Computed values

compound  symmetry  system  method  electronic DOS in a window of about ±0.4 eV centered on the Fermi energy [states/eV per atom]
Ni3Ag3Sn2  Pmm2  neutral Sn vacancy (site 2 of 2), 32-atom cell  PBEsol  0.660